Computed values

formula, symmetry, case, method, remark, result
quartz (SiO₂), P3₂21, "carbon–fluorine complex (C_Si–F_O), charge 0, C1 symmetry, local vibrational mode: the 2nd highest of 4, mainly a stretch of Si-F, in a phonon gap", HSE06 at r2SCAN's lattice, "its lab check passed, but had no case like this", mode frequency (harmonic) 956 cm⁻¹
"fluorinated monoclinic HfO2(-111), with 18.3 F per nm²", -, "band of the Hf-F stretch of F bonded to Hf (6 modes per cell), 1.3 nm² cell", rev-vdW-DF2, such values missed their lab check in r2SCAN+rVV10, mean harmonic wavenumber weighted by IR intensity 639 cm⁻¹
OH-terminated amorphous Al₂O₃ (7.2 OH nm⁻²), -, "band of the Si-O stretch of O bonded to Al and Si (mixed with the Al-O stretch of O bonded to Al and Si; one mode per cell) at the reacting site after the step O-H* + SiMe3(NMe2) → O-SiMe3* + HNMe2, simulation cell of 1.1 nm²", rev-vdW-DF2, "such values missed their lab check in r2SCAN+rVV10; one small patch, and a learned potential made the glass; the product may have lower forms", harmonic normal-mode frequency 1061 cm⁻¹
beta-Si3N4, P63/m, "P on Si's site next to a vacancy of Si, charge -3, Cs symmetry, local vibrational mode: the 2nd highest of 3 found about its light atoms, mostly of atoms other than the defect's P, in a phonon gap", HSE06 at r2SCAN's lattice, "its lab check passed, but had no case like this; further local modes may be missing", mode frequency (harmonic) 800 cm⁻¹
H-terminated Si₀.₅Ge₀.₅(100)-(2×1) (one H per dimer atom), -, "band of the antisymmetric C-H stretch of CH3 bonded to Si (6 modes per cell) at the reacting site after the step Si-H* + SiMe3(NMe2) → Si-SiMe3* + HNMe2, simulation cell of 1.2 nm²", rev-vdW-DF2, one random arrangement of the alloy; the product may have lower forms, mean harmonic wavenumber weighted by IR intensity 3006 cm⁻¹
gaseous BiI3⁻, -, "doublet, anion of: bismuth triiodide", ωB97X-D3(BJ), -, "harmonic vibrational wavenumber (mode 1 of 6, in increasing order) 17 cm⁻¹; harmonic vibrational wavenumber (mode 2 of 6, in increasing order) 21 cm⁻¹; harmonic vibrational wavenumber (mode 3 of 6, in increasing order) 42 cm⁻¹; harmonic vibrational wavenumber (mode 4 of 6, in increasing order) 120 cm⁻¹; harmonic vibrational wavenumber (mode 5 of 6, in increasing order) 129 cm⁻¹; harmonic vibrational wavenumber (mode 6 of 6, in increasing order) 178 cm⁻¹"
2H-WS2, P63/mmc, "interstitial H, 2H polytype, at the measured lattice, charge +1, D3h symmetry, local vibrational mode: the highest of 3, 2-fold degenerate", RPBE, -, mode frequency (harmonic) 1580 cm⁻¹
gaseous CrO2Cl⁻, -, "triplet, anion of: chlorodioxochromium", ωB97X-D3(BJ), -, "harmonic vibrational wavenumber (mode 1 of 6, in increasing order) 166 cm⁻¹; harmonic vibrational wavenumber (mode 2 of 6, in increasing order) 182 cm⁻¹; harmonic vibrational wavenumber (mode 3 of 6, in increasing order) 275 cm⁻¹; harmonic vibrational wavenumber (mode 4 of 6, in increasing order) 402 cm⁻¹; harmonic vibrational wavenumber (mode 5 of 6, in increasing order) 1006 cm⁻¹; harmonic vibrational wavenumber (mode 6 of 6, in increasing order) 1007 cm⁻¹"